With DD-PBE0 on HSE06 geometries, we obtain for a pair made of B substituting for Si and Mg substituting for Si (BSi–MgSi) in 4H-silicon carbide (#186) (4H polytype, charge -2, spin 1/2, on the quasi-cubic site of Si and the quasi-cubic site of Si, about C1 symmetry, nucleus: Si with 4 C at 1.87 to 1.90 Å, 1.87 Å from the atom with the most spin) (remark: the isotropic part lacks core polarization) an isotropic HFCC of ²⁹Si of 29.2 MHz and an axial spin-dipolar term b of the ²⁹Si A-tensor (A∥ = a_iso + 2b) of 0.63 MHz.